Nb2AlC MAX phase was studied in r²SCAN, for the best-conducting or the mean polarisation (remark: above a zero of ε1 at 1.44 eV that is too damped to count), where its lowest plasmon energy (best-conducting or mean polarization) equals 19.11 eV. Within PBEsol, for the best-conducting or the mean polarisation, cubic AgIr2S4 (Fd-3m) (wavelength: 555, thickness: 200) is found to have a lowest plasmon energy (best-conducting or mean polarization) of 0.96 eV. tetragonal AcSbTe3Se (P4/nmm) was studied in r²SCAN+rVV10, for the best-conducting or the mean polarisation, where its lowest plasmon energy (best-conducting or mean polarization) equals 15.09 eV. Within r²SCAN+rVV10, for the best-conducting or the mean polarisation, LuRh3 (Pm-3m) is found to have a lowest plasmon energy (best-conducting or mean polarization) of 3.22 eV. hexagonal LiSr2Ge3 (P6/mmm) was studied in r²SCAN, for the best-conducting or the mean polarisation (remark: above a zero of ε1 at 1.26 eV that is too damped to count), where its lowest plasmon energy (best-conducting or mean polarization) equals 12.23 eV. Within r²SCAN, for the best-conducting or the mean polarisation, cubic MgNi2Sb (Fm-3m) is found to have a lowest plasmon energy (best-conducting or mean polarization) of 1.29 eV. Within r²SCAN, for the best-conducting or the mean polarisation, monoclinic CaHf2S4 (P2/m) is found to have a lowest plasmon energy (best-conducting or mean polarization) of 1.93 eV. Within r²SCAN, for the best-conducting or the mean polarisation, tetragonal CaRhPdGe2 (I-4m2) (remark: above a zero of ε1 at 2.64 eV that is too damped to count) is found to have a lowest plasmon energy (best-conducting or mean polarization) of 15.08 eV. Within r²SCAN, for the best-conducting or the mean polarisation, cubic yttrium hexaboride (Pm-3m) is found to have a lowest plasmon energy (best-conducting or mean polarization) of 1.89 eV. half-Heusler MgCuSb was studied in r²SCAN, for the best-conducting or the mean polarisation (remark: above a zero of ε1 at 0.60 eV that is too damped to count), where its lowest plasmon energy (best-conducting or mean polarization) equals 14.98 eV. Sc3ZnC (Pm-3m) was studied in r²SCAN, for the best-conducting or the mean polarisation, where its lowest plasmon energy (best-conducting or mean polarization) equals 13.77 eV. hexagonal CaGaC3 (P6/mmm) was studied in r²SCAN, for the best-conducting or the mean polarisation, where its lowest plasmon energy (best-conducting or mean polarization) equals 8.50 eV.